We ran DFT (r2SCAN) on Rh in Fm-3m, #225 (shear plane (111), shear direction [1-10], remaining stresses zero) and found that its bond length d of the most stretched Rh–Rh pair at a shear strain of 0% is 2.687 Å, its bond length d of the most stretched Rh–Rh pair at a shear strain of 1.4% is 2.702 Å, its bond length d of the most stretched Rh–Rh pair at a shear strain of 3.5% is 2.726 Å, its bond length d of the most stretched Rh–Rh pair at a shear strain of 7% is 2.771 Å, its bond length d of the most stretched Rh–Rh pair at a shear strain of 10.5% is 2.824 Å and its bond length d of the most stretched Rh–Rh pair at a shear strain of 12.2% is 2.854 Å.